compound & symmetry & system & theory & remark & result \\
\hline
interstitial Y impurity in a-Si:H with hydrogen concentration of 10 at.% & - & in charge state +2, E$_F$ = (E$_{VBM}$ + E$_{CBM}$)/2, averaged over the most favourable site per cell & DD-PBE0 on r²SCAN geometries & not checked against measurements; a learned potential made the glass; charge or spin leaves the guest in some cells; the glass settled further in some cells & E$_{sol}$ vs. isolated Y atom -4.87 eV \\
Ti & P63/mmc & Os on Ti's site & RPBE on r²SCAN geometries & not checked against measurements & solution energy of Os relative to bulk Os -0.32 eV \\